First-principles data

- pristine Ta(110), surface Ta atom (bonded to H and 10 Ta; level with the adsorbate-free surface's top heavy atom; one of 3 alike) beside reacted SiH3(NiPr2) (split into C6H14NSi (on Ta) and 3 × H (on Ta)), adsorbed at a surface density of 0.81 × 10¹⁴ per cm²: r2SCAN+rVV10 (remark: other products may be lower) d_Ta-H 2.01 angstrom, min. Ta-Ta bond distance 2.76 angstrom, longest Ta–Ta bond 3.33 angstrom